HSE06 predicts that Mo_i in 4H-SiC (space group P6_3mc, hexagonal) (4H polytype, neutral) (remark: from a small supercell, whose images affect the defect strongly) has an on-site spring constant k_min of molybdenum in the most compliant direction of 27.4 eV/Å², an on-site force constant of Mo along the intermediate principal axis of 50.6 eV/Å² and an on-site spring constant k_max of molybdenum in the direction of greatest stiffness of 50.6 eV/Å².
r2SCAN gives Mo_Ga in GaN (charge +3) an on-site spring constant k_min of molybdenum in the most compliant direction of 39.1 eV/Å², an on-site force constant of Mo along the intermediate principal axis of 42.4 eV/Å² and an on-site spring constant k_max of molybdenum in the direction of greatest stiffness of 42.4 eV/Å².
r2SCAN predicts that Mo_C in cubic diamond (C) (charge +1, 1 unpaired electron) (remark: rough, as its electronic state depends on the k-points) has an on-site spring constant k_min of molybdenum in the most compliant direction of 33.3 eV/Å², an on-site force constant of Mo along the intermediate principal axis of 45.1 eV/Å² and an on-site spring constant k_max of molybdenum in the direction of greatest stiffness of 46.1 eV/Å².
r2SCAN gives Mo_Ga in GaP (charge +1, 2 unpaired electrons) an isotropic on-site force constant of Mo of 16.7 eV/Å².